Crystal & Symmetry & Case & Functional & Remark & Result \\
\hline
Na2GeO3 & Cmc21 & at 15 GPa & PBEsol & doubtful & m$_h$* (harmonic average over directions) 2.900 m₀ \\
GeO$_6$SiSn & #1 & -4.5% biaxial (001) strain at constant perpendicular cell length & r2SCAN & doubtful & m$_h$* (harmonic average over directions) 4.616 m₀; strain energy E$_s$ 14.29 meV per atom \\
Cd$_2$S$_2$SeZn & #44 & under uniaxial strain of +1% in the [100] direction & PBEsol & - & m$_h$* (harmonic average over directions) 0.251 m₀; strain energy E$_s$ 0.333 meV per atom; stress along the uniaxial loading direction (positive for tension) 0.565 GPa \\
K$_6$NbSe$_8$V & #146 & - & PBEsol & - & m$_h$* (harmonic average over directions) 1.077 m₀ \\
Sn5S8Se2 & P-3m1 & P-3m1 order with 20% unlike pairs & PBE+D3(BJ) & - & m$_h$* (harmonic average over directions) 0.556 m₀; energy relative to the P3m1 ordering 0.126 meV per atom \\
Ca$_2$FN & #164 & - & PBE+D3(BJ) & doubtful & m$_h$* (harmonic average over directions) 1.284 m₀ \\
Cd4Zn2Se3Te3 & Cm & - & PBE & - & m$_h$* (harmonic average over directions) 0.156 m₀ \\
CsPbI3 & Pm-3m & on the lattice of CsPbBr3 & PW91 & - & m$_h$* (harmonic average over directions) 0.068 m₀ \\
scheelite NaO$_4$Re & - & - & PBEsol & - & m$_h$* (harmonic average over directions) 3.106 m₀ \\
O$_8$Ti$_3$Zr & #71 & (001) in-plane biaxial strain of +2% & PBEsol & - & m$_h$* (harmonic average over directions) 2.248 m₀; strain energy E$_s$ 15.24 meV per atom; average in-plane normal stress (+ tensile, − compressive) 11.10 GPa \\
CuO$_6$Pb$_2$Te & #87 & +2% biaxial (001) strain at constant perpendicular cell length & r2SCAN & doubtful & m$_h$* (harmonic average over directions) 2.446 m₀ \\
BaHfO$_2$S & #123 & - & AM05 & doubtful & m$_h$* (harmonic average over directions) 1.579 m₀ \\
BrHg$_2$I & #107 & +3% biaxial (110) strain at constant perpendicular cell length & PBEsol & - & m$_h$* (harmonic average over directions) 0.718 m₀; strain energy E$_s$ 11.43 meV per atom; average in-plane normal stress (+ tensile, − compressive) 1.693 GPa \\
BiSbSe2Te & R3m & - & r²SCAN+D3(BJ) & - & m$_h$* (harmonic average over directions) 0.298 m₀ \\
GeI$_3$Tl & #63 & - & WC & - & m$_h$* (harmonic average over directions) 0.394 m₀ \\
GeSSb$_2$Te$_3$ & - & 2D form, ε$_{yy}$ = +3%, other strain components zero, y in-plane and ⊥ shortest lattice vector & r2SCAN & doubtful: the k-points may have missed a band edge, or a crossing of bands & m$_h$* (harmonic average over directions) 0.326 m₀ \\
GeO$_4$Si & #3 & lattice parameters set to SnSiO$_4$ values & PBE & - & m$_h$* (harmonic average over directions) 3.402 m₀ \\
Cd$_7$S$_5$Se$_2$ & #119 & applied [001]–[110] shear of +3.38% & PBEsol & - & m$_h$* (harmonic average over directions) 0.266 m₀; strain energy E$_s$ 2.257 meV per atom; shearing stress 0.828 GPa \\
Na$_6$OS$_5$ & #157 & (0001) in-plane biaxial strain of +3.6% & PBE+D3(BJ) & doubtful & m$_h$* (harmonic average over directions) 2.505 m₀ \\
CdFH$_3$Mg & #38 & - & PBE & - & m$_h$* (harmonic average over directions) 0.692 m₀ \\
KLiMn$_2$O$_4$ & #25 & - & PBEsol & doubtful & m$_h$* (harmonic average over directions) 2.963 m₀ \\
InO$_4$ScZn & #160 & - & LDA & doubtful & m$_h$* (harmonic average over directions) 1.834 m₀ \\
Ge$_2$SeSn$_4$Te$_5$ & #156 & (0001) in-plane biaxial strain of +3% & PBE & - & m$_h$* (harmonic average over directions) 0.130 m₀; strain energy E$_s$ 10.97 meV per atom; average in-plane normal stress (+ tensile, − compressive) 1.918 GPa \\
BiGdO$_8$V$_2$ & #119 & - & PBE & - & m$_h$* (harmonic average over directions) 1.354 m₀; maximum site-projected spin moment 6.837 Bohr magnetons \\
Cd$_4$Pb$_2$S$_5$Se & #156 & - & LDA & - & m$_h$* (harmonic average over directions) 1.144 m₀ \\
O$_3$Pb$_2$ & #14 & - & PBEsol & - & m$_h$* (harmonic average over directions) 2.358 m₀ \\
C$_2$SiTi & #156 & - & WC & - & m$_h$* (harmonic average over directions) 0.688 m₀ \\
wurtzite AlN & P63mc & +0.5% uniaxial strain along [0001] & r2SCAN & - & m$_h$* (harmonic average over directions) 0.684 m₀ \\
Al$_2$GaIn$_2$P$_5$ & #44 & - & LDA & - & m$_h$* (harmonic average over directions) 0.368 m₀ \\
AlAs$_2$Ga & #8 & under uniaxial strain of -1.6% in the [100] direction & PW91 & - & m$_h$* (harmonic average over directions) 0.165 m₀ \\
orthorhombic N$_2$SiZn & #33 & - & PBE+D3(BJ) & - & m$_h$* (harmonic average over directions) 1.181 m₀ \\
Mg2TiO4 & Fd-3m & on the lattice of Mg2SiO4 & MS2 & - & m$_h$* (harmonic average over directions) 1.849 m₀ \\